{"compound": "ZnPt6Mg5", "space_group": "Cmmm, no. 65", "method": "DFT (r2SCAN)", "total DOS at the Fermi energy calculated with SOC [per eV per atom]": 0.21, "E_coh (SOC) [eV atom⁻¹]": 4.24}
{"compound": "Au10Pd2La", "space_group": "Fmmm, no. 69", "method": "DFT (r2SCAN)", "total DOS at the Fermi energy calculated with SOC [per eV per atom]": 0.34}
{"compound": "LaSc2Ir9", "space_group": "R-3m", "method": "DFT (r2SCAN)", "total DOS at the Fermi energy calculated with SOC [per eV per atom]": 0.97, "E_coh (SOC) [eV atom⁻¹]": 6.38}
{"compound": "La2SbTe", "space_group": "R-3m, no. 166", "method": "r2SCAN+rVV10", "total DOS at the Fermi energy calculated with SOC [per eV per atom]": 0.45}